At the PBE level, a (11-20) slab of silver subfluoride (Ag2F) (6.1 Å thin film) shows a work function of 4.71 eV.

According to PBEsol, a TiNbMo2(010) slab [Imm2, orthorhombic] (8.9 Å thin film) has a work function of 4.16 eV.